Calculated properties

Q: What does GGA-PBEsol give for perovskite SrHfO₃ with 1 In and 1 Ta both substituting for Hf per 8 formula units (zero-stress geometry in P-1, lowest-energy atomic arrangement found, axes chosen so that apc ≤ bpc ≤ cpc) (remark: the same calculation in r2SCAN+rVV10 missed its lab check)?
A: The soft-mode frequency along a is 126 cm-1, the soft-mode frequency along b is 134 cm-1, the soft-mode frequency along c is 134 cm-1, the soft-mode share of the ionic permittivity along a is 0.20, the soft-mode share of the ionic permittivity along b is 0.08 and the soft-mode share of the ionic permittivity along c is 0.11.